Crystal; Space group; Case; Method; Remark; Result
YAgPb2S4; P2/m; lattice fixed to that of YAgSn2S4; r²SCAN+rVV10+SOC; -; computed band gap 0.90 eV
monoclinic tungsten trioxide; P21/c; uniaxial strain ε = +2% along [010]; r²SCAN; "doubtful: the cells may differ in a second way, such as a distortion that only some of them made, so their differences needn't come from the stated change; without LO-TO splitting"; highest zone-center phonon 1074 cm⁻¹
Mg2Cd5Te7; Imm2; -; GGA-PBEsol; -; bulk modulus 40 GPa
Nb3Ru2Mo2; R-3m; -; GGA-PBEsol; -; "density of states within about 0.2 eV of the Fermi level 0.949 states/eV per atom; shear modulus (Hill average) 99.01 GPa; Young's modulus (Hill average) 262.1 GPa; elastic constant C11 381.0 GPa; elastic constant C12 187.6 GPa; elastic constant C13 181.4 GPa"
KHg2-type SrAl2; -; -; DFT-LDA; -; density of states within about 0.4 eV of the Fermi level 0.373 states/eV per atom
LaMo2Si2C; P4/mmm; -; GGA-PBEsol; -; volume 16.0 Å³ per atom
Sc2SbSe; R3m; on the lattice of Sc2SbTe; r²SCAN; -; "resistivity times mean free path, ρλ (in the basal plane) 16.20 10⁻¹⁶ Ω m²; resistivity times mean free path, ρλ (along c) 40.12 10⁻¹⁶ Ω m²"
Ba2MgSe2I2; I4/mmm; on the lattice of Ba2MgS2I2; HSE; -; computed smallest direct gap 3.011 eV
Ba2ZnO2Cl2; C2/m; -; SCAN+rVV10; -; computed band gap 4.45 eV
BeCdGe2As4; I-4; +1% uniaxial strain along [001]; GLLB-SC; -; computed band gap 0.70 eV
ZrAl3-type Pd3In; I4/mmm; (100) biaxial strain, ε = +2%; r²SCAN; without LO-TO splitting; highest zone-center phonon 192 cm⁻¹
Au7Co; Fm-3m; -; MACE-MPA-0 (machine-learned potential); not the ground state; lowest optical phonon at the zone centre (negative if imaginary) 25.86 cm⁻¹